Formula; System; Method; Remark; ⁷¹Ga quadrupolar coupling constant C_Q [MHz]; Asymmetry ηQ of the quadrupole coupling tensor
amorphous InGaZnO4 of low density (5.24 g/cm³); "Ga atom (bonded to 4 O; 3.03 Å from the defect) at an O vacancy holding two H (charge 0; as two H on metals; the missing O was bonded to 2 In and 1 Ga; nearest metals Ga at 1.8 Å, In at 2.3 Å, In at 2.4 Å, Ga at 3.2 Å and Ga at 3.4 Å)"; r²SCAN; "such values missed their lab check; a learned potential made the glass"; -17.7; 0.27